GeMn2Ni3 [P63/mmc] by DFT-HSE06 => mean density of states in a window of roughly ±0.4 eV centred on E_F 0.330 states/eV per atom, spin polarisation near the Fermi level -1.37 %, largest local spin magnetic moment μ_spin 4.286 μ_B
hexagonal LiO [P63/mmc], +1.5% uniaxial strain along [1-100] by DFT-r2SCAN => onset of the high-absorption region (α ≥ 10/μm) 4.859 eV, power reflection coefficient at 589 nm 7.844 %, n at 589 nm 1.778, optical constant k at λ = 589 nm 0.000, n at 193 nm 1.516, optical constant k at λ = 193 nm 0.164
Co2Mg3Y4 [P2/m], uniaxially strained by +0.75% along [100] by DFT-PBEsol => V/N 23.1 A^3/atom
Cu2EuGa2 [P4/nmm] by DFT-HSE06 => mean density of states in a window of roughly ±0.2 eV centred on E_F 0.440 states/eV per atom, spin polarisation near the Fermi level -1.05 %, largest local spin magnetic moment μ_spin 6.968 μ_B